GGA-PBEsol run on orthorhombic CoNi₂Si₈Ti [Cmmm, no. 65] finished: formation energy from the elements = -0.35 eV per atom
r²SCAN run on 4H-ZnS [P63mc] finished: formation energy from the elements = -0.98 eV per atom; vs lab value: ZnS (zincblende, F-43m): formation enthalpy -206 kJ/mol, or -1.068 eV/atom (298.15 K)
r²SCAN run on monoclinic ordered Ge₂.₅Si₁.₅C [Cm, no. 8] finished: formation energy from the elements = 0.35 eV per atom
PET-OMat-S (machine-learned potential) run on monoclinic AlAu₃InLa [P2/m, no. 10] finished: formation energy from the elements = -0.60 eV per atom
SevenNet-l3i5 (machine-learned potential) run on tetragonal ordered GeS₀.₅Se₀.₅ [P4/nmm, no. 129] finished: formation energy from the elements = -0.21 eV per atom
GGA-PBEsol run on trigonal magnesium orthogermanate [P3̄m1, no. 164] finished: formation energy from the elements = -2.34 eV per atom
optB88-vdW run on monoclinic HfPtS₂Se₂ [C2/m, no. 12] (remark: doubtful: it includes the strain energy of another functional's geometry) finished: formation energy from the elements = -0.95 eV per atom
rev-vdW-DF2 run on rhombohedral C₃Pb₆Si [R3m, no. 160] finished: formation energy from the elements = 0.70 eV per atom